Sc16InGe15O56 (R-3m)
functional: r²SCAN
remark: the magnetic order is undecided
maximum local magnetic moment: 0.09 μ_B
magnetic polarization J: 0.01 T
Fermi-level spin polarization magnitude: 95 %

Fe$_7$Li$_5$O$_{12}$ (C2, no. 5)
functional: HSE
maximum local magnetic moment: 4.00 μ_B
magnetic polarization J: 0.70 T
energy gain of the FM state over the most stable alternative spin configuration: -40 meV per magnetic atom

Fe$_3$Pd (Fm$\bar{3}$m, no. 225)
functional: r²SCAN
maximum local magnetic moment: 3.17 μ_B
magnetic polarization J: 2.08 T
Fermi-level spin polarization magnitude: 57 %
energy gain of the FM state over the most stable alternative spin configuration: 172 meV per magnetic atom

FGdSe (P4/nmm, no. 129)
functional: r²SCAN
maximum local magnetic moment: 6.93 μ_B
magnetic polarization J: 0.00 T
energy gain of the FM state over the most stable alternative spin configuration: -1 meV per magnetic atom